Computed values

According to r²SCAN, a Ga atom (bonded to 4 O; 3.98 Å from the defect) at interstitial H (charge +1; as a hydroxyl; nearest metals Zn at 2.4 Å, Zn at 2.5 Å, Zn at 2.5 Å, Zn at 2.6 Å and Zn at 2.6 Å) in amorphous Ga-Zn oxide (Ga:Zn = 1:5) (remark: such values missed their lab check; a learned potential made the glass) has a ⁷¹Ga quadrupole coupling C_Q (eQV_zz/h) of -13.4 MHz and an EFG asymmetry parameter η of 0.77.
According to HSE06, a complex of substitutional C and an interstitial Cl atom in Si-I (net spin moment: 1 μB for charge 0, 0 μB for charge -1, metastable defect configuration for charge 0) (remark: it has rearranged away from the named sites) has a transition level ε(-1/0) measured from the VBM of 1.00 eV and a transition level ε(-1/0) measured down from the CBM of 0.14 eV.
At the r²SCAN on r²SCAN+rVV10 geometries level, a surface Ge atom (bonded to 3 Ge, and to O of the adsorbate; 0.6 Å below the adsorbate-free surface's top heavy atom) beside intact adsorbed SiMe3(OMe) on bare Ge(100) p(2×2) surface with tilted dimers (coverage = 0.78/nm2) shows an atoms-in-molecules (AIM) charge on Ge in the ground state of 0.30 e and a final-state partial charge on Ge from Bader analysis, including the charge of the core hole of 0.11 e.
At the r²SCAN+rVV10 level, an isolated slab with 6 metal-atom layers built from bulk ferroelectric Pca21 HfO2 in the (001) orientation (bulk polarization along c, both surfaces with 2 H2O adsorbed apiece per 26 Å² cell, surface polarity assigned as cleaved) (remark: not checked against measurements; the lowest empty level may be a vacuum state; the film left that phase as it relaxed, and what it became depends on the search; sensitive to the arrangement of H; the k-mesh can miss a band edge) shows an electron affinity χ of the positively poled surface of 0.60 eV and an E_vac − E_CBM at the negative polar face of 1.04 eV.
According to harmonic transition-state theory on r²SCAN+rVV10//rev-vdW-DF2, the reaction Si3H8* → SiH3SiH2* + SiH3* on Ni-terminated δ-Ni2Si(100) (axes b < a < c) precovered with 2.9 CH2CHCH2 per nm² (1.05 nm² surface supercell) (remark: the same calculation in rev-vdW-DF2 missed its lab check on clean surfaces' barriers; the layer rearranges into a higher form than its reference, and a lower one may exist; an adsorbate has partly split) has a log10 of the reverse rate coefficient in s⁻¹ per surface site at 300 °C, for unit coverages of the reacting species of -0.7.
At the HSE06 level, a complex of a substitutional Fe impurity at the Ga site and a Ga vacancy defect in wurtzite GaN (energetically preferred configuration in each charge state) (remark: the spin is unsure; not checked against measurements) shows a lowest diagonal component of the elastic dipole tensor in its principal axes, for charge state -1 and a Fermi level at the valence band edge (positive if it swells the crystal) of 3.0 eV, a median eigenvalue of P_ij for q = -1 and E_F = E_v (positive = lattice expansion) of 3.6 eV and a highest elastic dipole principal value for the defect with charge -1, Fermi level at the top of the valence band (expansion positive) of 6.6 eV.
At the r²SCAN level, a Ga atom (with a share of the trapped electrons; neighbours O at 1.93, 1.96 and 2.00 Å; nearest metal In at 2.80 Å; 1.57 Å from the defect) at an O vacancy (charge 0; the missing O was bonded to 3 In and 1 Ga; nearest metals Ga at 1.6 Å, In at 2.1 Å, In at 2.6 Å, In at 2.6 Å and Ga at 3.6 Å) in amorphous In-Ga oxide (In:Ga = 1:1) (remark: not checked against measurements; a learned potential made the glass; with the core hole its sign may differ) shows a Ga 1s binding energy shift in the initial-state approximation, relative to the Ga mean in the pristine film of 0.47 eV and an initial-state gallium 1s core-electron binding energy minus that of the same atom without the defect of -0.13 eV.
According to rev-vdW-DF2, MoO2Cl2 on unpassivated, bare Ag(111) (associative (non-dissociative) adsorption at 0.87 nm⁻²) (remark: the same calculation in r2SCAN+rVV10 missed its lab check) has an E_ad (negative values indicate attraction to the surface) of -0.52 eV.